DFT results

crystal, space group, case, functional, result
GaAl2BAs4, R3m, on the lattice of GaAl2BP4, DFT-HSE06, calculated band gap 1.40 eV
MgZr2Pd3, P4/mmm, -, DFT-PBEsol, lowest optical phonon at the zone centre (negative if imaginary) 66.76 cm⁻¹
scheelite strontium tungsten oxide, I41/a, -, DFT-PBEsol, highest zone-centre vibration of the computed cell 914.6 cm⁻¹
LuCuSnS3, P21/m, -, DFT-r2SCAN, lowest optical phonon at the zone centre (negative if imaginary) 45.49 cm⁻¹; mean electronic relative permittivity 8.462; long-wavelength refractive index (mean over directions) 2.909